Q: What does RPBE give for one Rh adatom at the A step of Ir(111), the step with a square microfacet?
A: The ΔE(terrace → step foot) is -1.234 eV.

Q: What does RPBE give for a single Cu adatom at an A step (with a square microfacet), with Sn in every second site of its edge, of Cu(111) (remark: the adatom is metastable, as it's lower once it enters or rearranges the surface; the added element's arrangement is assumed)?
A: The ΔE(terrace → step foot) is -0.498 eV.

Task: estimate the r²SCAN+rVV10 result for one Cu adatom at the A step of Al(111), the step with a square microfacet.
Answer: ΔE(terrace → step foot) -1.051 eV

Q: What does r²SCAN+rVV10 give for a single Mo adatom at a close-packed step of Rh(100) (remark: the program warned about an electronic state; the slab's magnetism may be an artefact)?
A: The ΔE(terrace → step foot) is -0.347 eV.

Q: What does DFT-PBEsol give for a single Ru adatom at an A step (with a square microfacet), with Al in every third site of its edge, of Ru(0001) (remark: the added element's arrangement is assumed)?
A: The ΔE(terrace → step foot) is -1.237 eV.